Calculated properties

HSE06 gives a Si dangling bond (backed by two Si and one O) with added O near the interface of SiO2 on Si0.75Ge0.25(001) strained to Si (0.8 Å from interface 2 on the Si₀.₇₅Ge₀.₂₅ side) (remark: one site in one model; one charge is only metastable; a lower structure may be missing; the passivant also bonds to other atoms; this method missed its lab check) an Et − Ev (+1/0), Si₀.₇₅Ge₀.₂₅ of -0.11 eV.